DFT-PBEsol gives Sc2Ag6As4O15N [Cm] (remark: doubtful: the moment doesn't fit the electron count, so bands are partly filled on this k-mesh) a maximum site-projected spin moment of 0.225 μB.
DFT-r2SCAN predicts that the CsVSe2(001) surface [C2/c] (5.3 Å thin film) has a maximum site-projected spin moment of 1.865 μB.
DFT (LDA) gives TlGeVCl6 [P312] a maximum site-projected spin moment of 2.184 μB.
HSEsol predicts that NiC2N2SeS [Cm] has a maximum site-projected spin moment of 1.527 μB.
DFT-PBEsol gives Nb replacing Al (site 2 of 2) in CaAl2O4 (monocalcium aluminate) [P2_1/m] (substitution level 1/8) (remark: doubtful: differences from other cells or methods may come from unequal k-meshes, smearings or other settings) a maximum site-projected spin moment of 0.896 μB.
LDA+U gives K2PuCl6 [C2/m] a maximum site-projected spin moment of 4.335 μB.
r2SCAN+rVV10 predicts that F replacing O in CaWO4 (calcium tungstate) [I4_1/amd] (substitution level 1/24) (remark: doubtful: differences from other cells or methods may come from unequal k-meshes, smearings or other settings) has a maximum site-projected spin moment of 0.305 μB.
DFT-r2SCAN gives Cd replacing Ta in ferroelectric lithium tantalate (substitution level 1/8) a maximum site-projected spin moment of 0.330 μB.
rMS-RPBEl gives V3GaO8 [P1] a maximum site-projected spin moment of 0.991 μB.
DFT-r2SCAN gives the (100) surface of Fe3Pt4Ni2 [C2/m] (3.9 Å film) (remark: doubtful: the result may have an error that comes from the set-up or the analysis) a maximum site-projected spin moment of 3.373 μB.
DFT-r2SCAN gives LiFeC2O6 [R-3] (remark: not the ground state) a maximum site-projected spin moment of 4.108 μB.
DFT-r2SCAN gives Lu replacing Hf in Ba3Hf2O7 [I4/mmm] (substitution level 1/4) a maximum site-projected spin moment of 0.208 μB.